First-principles data

According to DFT-r2SCAN, an O atom (bonded to 1 In, 1 Ga and 2 Zn; 2.69 Å from the defect) at an O vacancy holding one H (charge -1; as H on metal; the missing O was bonded to 1 In and 3 Zn; nearest metals Zn at 1.7 Å, Zn at 1.9 Å, Zn at 2.6 Å, In at 3.1 Å and Ga at 3.3 Å) in am-InGaZnO₄ (remark: not checked against measurements; a learned potential made the glass; metals trap two of the electrons, and in HSE06 such forms are almost never as stable as charge +1; without the cell's charged background, about 0.2 eV higher per unit of positive charge; with the core hole its sign may differ) has a ΔEB(O 1s, initial state) with respect to the pristine-film O average of 0.71 eV and an initial-state O 1s core-level binding energy shift relative to the same atom in the defect-free structure of 0.21 eV.